Calculations on GaInS₃ (#161) with MACE-MPA-0 (machine-learned potential) yield a formation energy per atom of -0.49 eV per atom.
With MACE-MPA-0 (machine-learned potential), we obtain for Al₂Mo₃TiC₂ (#156) a formation energy per atom of -0.36 eV per atom.
Calculations on Cu₂AgNi (#3) with PW91 (remark: doubtful: it includes the strain energy of another functional's geometry) yield a formation energy per atom of 0.15 eV per atom.
Calculations on W₂SeTe₃ (#156) with LAK (remark: doubtful: it includes the strain energy of another functional's geometry) yield a formation energy per atom of -0.02 eV per atom.
Calculations on cubic PbRbI₃ (#221) with DFT-LDA yield a formation energy per atom of -1.28 eV per atom.
Calculations on MnAs (P63/mmc) (started as wurtzite) with DFT (PBEsol) (remark: not the ground state) yield a formation energy per atom of 0.13 eV per atom. As measured, it has a formation enthalpy of -14 kcal/mol (298 K).
Calculations on TaScBa₂O₆ (#123) with MS2 (remark: doubtful: it includes the strain energy of another functional's geometry) yield a formation energy per atom of -3.33 eV per atom.
With DFT (PBEsol), we obtain for Cu₁₁Ag₃Co₂ (#156) (remark: doubtful: it includes the strain energy of another functional's geometry) a formation energy per atom of 0.18 eV per atom.